Simulation summary

When ordered Ag2Zn0.5Cd0.5GeSe3Te in Pm is calculated with PBEsol, the electronic DOS in a window of about ±0.4 eV centered on the Fermi energy is 0.299 states/eV per atom and the excess enthalpy over a mechanical mixture of Amm2 Ag2ZnGeSe3Te and Amm2 Ag2CdGeSe3Te is 1.275 meV/atom.

We ran HSE06 on a neutral zirconium-on-hafnium antisite in ordered Hf0.25Zr0.75 in Pmm2 (calculated in a cell of 32 atoms) and found that its electronic DOS in a window of about ±0.4 eV centered on the Fermi energy is 0.686 states/eV per atom.

When a neutral silver-on-gold antisite (site 7 of 7) in Ag3Au13 in Amm2 (calculated in a cell of 32 atoms) is calculated with r2SCAN, the electronic DOS in a window of about ±0.4 eV centered on the Fermi energy is 0.263 states/eV per atom.

We ran PBEsol on tungsten on the palladium site in Pd2Ta in Immm (1 of 18 replaced) and found that its electronic DOS in a window of about ±0.4 eV centered on the Fermi energy is 0.659 states/eV per atom.

We ran PBEsol on platinum on the aluminum site in H-phase AlTi2N (with 5.56% platinum) and found that its electronic DOS in a window of about ±0.4 eV centered on the Fermi energy is 0.450 states/eV per atom.

When Bi2O2Te in I4/mmm is calculated with HSE03, the electronic DOS in a window of about ±0.4 eV centered on the Fermi energy is 0.032 states/eV per atom.

We ran PBEsol on the neutral zirconium vacancy in Zr2S in P6_3/mmc (calculated in a cell of 24 atoms) and found that its electronic DOS in a window of about ±0.4 eV centered on the Fermi energy is 0.750 states/eV per atom.

We ran PBEsol on a neutral platinum-on-nickel antisite (next to 6 Ni and 6 Pt) in PtNi in P2/m (calculated in a cell of 36 atoms) and found that its electronic DOS in a window of about ±0.4 eV centered on the Fermi energy is 1.482 states/eV per atom, its spin polarization near the Fermi level is -36.33 %, its total spin moment ms of the cell is 17.08 μB and its highest spin magnetic moment among all atomic sites is 0.748 μB.